Simulation summary

Task: estimate the r²SCAN result for an atomically thin sheet of TiMo$_2$S$_5$Se (Cm) (1-layer slab) (remark: doubtful).
Answer: electron affinity χ 5.9 eV

Q: What does HSE give for a neutral Hf vacancy in a sheet of HfSeHBr (36-atom supercell) (remark: doubtful)?
A: The electron affinity χ is 5.5 eV.

Q: What does HSE give for the BaMgBiH (100) surface (P4/nmm) (film thickness 4.7 Å)?
A: The electron affinity χ is 1.7 eV.

Task: estimate the vdW-DF result for the (11-20) surface plane of nickel trifluoride (NiF$_3$) (R-3) (film thickness 4.8 Å).
Answer: electron affinity χ 8.1 eV

Task: estimate the r²SCAN+D3(BJ) result for an atomically thin sheet of In$_2$Po$_5$ (C2/m) (1-layer slab).
Answer: electron affinity χ 3.6 eV

Task: estimate the rev-vdW-DF2 result for a sheet of WSTe (P63mc) (2 layers) (remark: doubtful).
Answer: electron affinity χ 3.3 eV

Q: What does r²SCAN+D3(BJ) give for the GeHfO$_3$ (11-20) surface (R3m) (film thickness 8.6 Å)?
A: The electron affinity χ is 2.7 eV.

Task: estimate the N12-SX result for the (110) surface of HgZnSe2 (I-42d) (4.2 Å film).
Answer: electron affinity χ 3.4 eV

Q: What does r²SCAN give for the (010) surface plane of copper indium sulfide (CuInS$_2$) (Pnma) (film thickness 9.5 Å)?
A: The electron affinity χ is 4.6 eV.
In experiments on CuInS2 (chalcopyrite, I-42d), the electron affinity is 4.04 eV.

Task: estimate the HISS result for the (10-11) surface of Li2CaAg2As2 (R-3m) (7.5 Å film).
Answer: electron affinity χ 2.8 eV

Q: What does GGA-PBEsol give for the (11-20) surface of AlBAs2 (R3m) (9.2 Å film)?
A: The electron affinity χ is 4.6 eV.

Q: What does TM give for the (100) surface of LuScO3 (Pnma) (8.4 Å film)?
A: The electron affinity χ is 2.9 eV.

Task: estimate the r²SCAN+rVV10 result for a sheet of CdMn2Br6 (C2/m) (1 layer).
Answer: electron affinity χ 3.8 eV

Task: estimate the GGA-PBEsol result for the Gd$_2$SCl$_4$ (001) surface (C2/c) (film thickness 10.3 Å).
Answer: electron affinity χ 5.8 eV

Q: What does MS-PBEl give for a sheet of ZrSnSe4 (Cmc21) (3 layers)?
A: The electron affinity χ is 4.1 eV.

Q: What does HSE give for the MgSnSb$_2$ (110) surface (I-42d) (film thickness 6.9 Å)?
A: The electron affinity χ is 4.5 eV.

Q: What does DFT-LDA give for a sheet of Mo2Se3Te (P2/m) (3 layers) (remark: doubtful)?
A: The electron affinity χ is 4.5 eV.

Task: estimate the DFT-LDA result for the wolframite-type gallium tantalate (001) surface (film thickness 9.9 Å).
Answer: electron affinity χ 4.3 eV

Task: estimate the r²SCAN+D3(BJ)-ATM result for the (110) surface plane of molybdenum dioxide (MoO$_2$) (Fm-3m) (film thickness 8.7 Å).
Answer: electron affinity χ 3.4 eV

Task: estimate the GGA-PBEsol result for substitutional S on the Se site in a sheet of TeSe$_2$ (1-in-24 replacement).
Answer: electron affinity χ 3.9 eV

Q: What does r²SCAN+D3(BJ) give for an atomically thin sheet of ordered Zr$_{0.5}$Ti$_{0.5}$Se$_2$ (C2/m) (1-layer slab)?
A: The electron affinity χ is 5.4 eV.

Q: What does GGA-PBEsol give for the (010) surface of InGa2AsSb2 (Cm) (8.6 Å film)?
A: The electron affinity χ is 3.9 eV.

Q: What does r²SCAN give for the (11-20) surface of MgZnS2 (P3m1) (7.8 Å film)?
A: The electron affinity χ is 3.0 eV.

Task: estimate the r²SCAN+D3(BJ)-ATM result for the KLuO$_2$ (11-20) surface (R-3m) (film thickness 6.7 Å).
Answer: electron affinity χ 1.1 eV

Q: What does GGA-PBEsol give for the Ag$_2$SiSe$_3$ (100) surface (Cmc2$_1$) (film thickness 6.0 Å)?
A: The electron affinity χ is 3.9 eV.

Task: estimate the GGA-PBEsol result for the CoSnF$_6$ (10-10) surface (R-3) (film thickness 4.5 Å).
Answer: electron affinity χ 6.3 eV

Task: estimate the vdW-DF3-opt1 result for an atomically thin sheet of Sb$_6$S$_3$Se$_2$Te$_4$ (Cm) (2 layers thick) (remark: doubtful).
Answer: electron affinity χ 4.6 eV

Task: estimate the r²SCAN result for the Cs$_3$Rb$_2$CuSb$_2$ (10-10) surface (R-3m) (film thickness 9.0 Å).
Answer: electron affinity χ 1.6 eV

Task: estimate the r²SCAN+rVV10 result for an atomically thin sheet of Pb$_2$CdI$_6$ (P-31m) (1-layer slab).
Answer: electron affinity χ 3.7 eV

Task: estimate the TASK result for the (110) surface of MgAgP (F-43m) (4.3 Å film).
Answer: electron affinity χ 2.4 eV

Task: estimate the r²SCAN result for an atomically thin sheet of 2H-cadmium iodide (4 layers thick).
Answer: electron affinity χ 3.8 eV

Task: estimate the r²SCAN+rVV10 result for the CuHg$_2$BS$_4$ (100) surface (I-4) (film thickness 10.9 Å).
Answer: electron affinity χ 5.1 eV